Q: What does PBEsol give for the (311) surface of cubic SrF2 (Fm-3m) (8.8 Å film)?
A: The surface energy is 1.07 J/m2.
Measurements on SrF2 (fluorite, Fm-3m) find a surface energy of 0.356 J/m² (controlled cleavage).

Q: What does rev-vdW-DF2 give for the (001) surface of TaW2 (Fmmm) (6.8 Å film) (remark: doubtful: it includes the strain energy of another functional's geometry)?
A: The surface energy is 3.59 J/m2.

Task: estimate the PBEsol result for the (11-20) surface of In5As2Sb3 (R3m) (4.5 Å film).
Answer: surface energy 0.38 J/m2

Task: estimate the PBE result for the (11-20) surface of GeSiCSn (P3m1) (5.6 Å film).
Answer: surface energy 0.91 J/m2